First-principles data

Calculations on BaSi6 on SiGe(001) with r2SCAN with HSE06 band edges yield an electron barrier height of 0.982 eV and a hole barrier height of 0.0521 eV.
Calculations on P42/mnm RuO2(100) on F-43m ZnS(110) with r2SCAN+rVV10 with HSE06 band edges (remark: this method failed a lab check: a barrier's change between two metals on one substrate) yield an electron barrier height of 2.22 eV and a hole barrier height of 1.19 eV.
Calculations on a rutile IrO2(100)/cubic C(110) Schottky contact with r2SCAN+rVV10 with HSE06 band edges (remark: this method failed a lab check: a barrier's change between two metals on one substrate) yield an electron barrier height of 3.95 eV and a hole barrier height of 1.35 eV.
With r2SCAN+rVV10 with HSE06 band edges, we obtain for a body-centered tetragonal In(110)/cubic SrO(100) Schottky contact, lattice match 2 (remark: this method failed a lab check: a barrier's change between two metals on one substrate) an electron barrier height of 1.63 eV and a hole barrier height of 3.15 eV.
Calculations on a hexagonal Ti(0001)/cubic RbCl(100) Schottky contact with r2SCAN+rVV10 with HSE06 band edges (remark: this method failed a lab check: a barrier's change between two metals on one substrate) yield an electron barrier height of 0.441 eV and a hole barrier height of 5.85 eV.
With r2SCAN+rVV10 with HSE06 band edges, we obtain for a fcc Ag(111)/tetragonal Dy2O2Te(103) Schottky contact (remark: this method failed a lab check: a barrier's change between two metals on one substrate; 4f levels left out) an electron barrier height of 0.643 eV and a hole barrier height of 1.03 eV.
With r2SCAN+rVV10 with HSE06 band edges, we obtain for a hexagonal Ti3Se4(10-10)/hexagonal AlN(11-20) Schottky contact (remark: this method failed a lab check: a barrier's change between two metals on one substrate) an electron barrier height of 2.53 eV and a hole barrier height of 3.11 eV.
Calculations on a hexagonal MoC(10-10)/rock-salt MgO(100) Schottky contact with r2SCAN+rVV10 with HSE06 band edges (remark: this method failed a lab check: a barrier's change between two metals on one substrate) yield an electron barrier height of 4.17 eV and a hole barrier height of 2.53 eV.
With r2SCAN+rVV10 with HSE06 band edges, we obtain for a rutile IrO2(100)/cubic Li2Te(111) Schottky contact, lattice match 3 (remark: this method failed a lab check: a barrier's change between two metals on one substrate) an electron barrier height of 2.18 eV and a hole barrier height of 0.742 eV.
Calculations on the Ti(11-20)–1L MoSe2 interface with r2SCAN+rVV10 with HSE06 band edges (remark: the sheet didn't stay whole; this method failed a lab check: a barrier's change between two contacts, against spectra) yield an electron barrier height of 0.999 eV and a hole barrier height of 0.806 eV.
With r2SCAN+rVV10 with HSE06 band edges, we obtain for a hexagonal Ti(0001)/cubic SrO(100) Schottky contact (remark: this method failed a lab check: a barrier's change between two metals on one substrate) an electron barrier height of 0.330 eV and a hole barrier height of 4.44 eV.
With r2SCAN+rVV10 with HSE06 band edges, we obtain for a trigonal ZrTe2(0001)/4H-CdBr2(0001) Schottky contact (remark: this method failed a lab check: a barrier's change between two metals on one substrate) an electron barrier height of 1.01 eV and a hole barrier height of 2.88 eV.
Calculations on a fluorite-type PtIn2(111)/hexagonal Si3N4(0001) Schottky contact with r2SCAN+rVV10 with HSE06 band edges (remark: this method failed a lab check: a barrier's change between two metals on one substrate) yield an electron barrier height of 5.01 eV and a hole barrier height of 0.783 eV.
With r2SCAN+rVV10 with HSE06 band edges, we obtain for Pm-3m FeCo(110) on F-43m BAs(110) (remark: this method failed a lab check: a barrier's change between two metals on one substrate) an electron barrier height of 1.22 eV and a hole barrier height of 0.534 eV.
Calculations on an orthorhombic Cu2GeTe3(010)/orthorhombic P2O5(100) Schottky contact with r2SCAN+rVV10 with HSE06 band edges (remark: this method failed a lab check: a barrier's change between two metals on one substrate) yield an electron barrier height of 1.40 eV and a hole barrier height of 6.21 eV.
Calculations on a hexagonal Pd2Si(10-10)/chalcopyrite CuBS2(110) Schottky contact with r2SCAN+rVV10 with HSE06 band edges (remark: this method failed a lab check: a barrier's change between two metals on one substrate) yield an electron barrier height of 1.51 eV and a hole barrier height of 1.23 eV.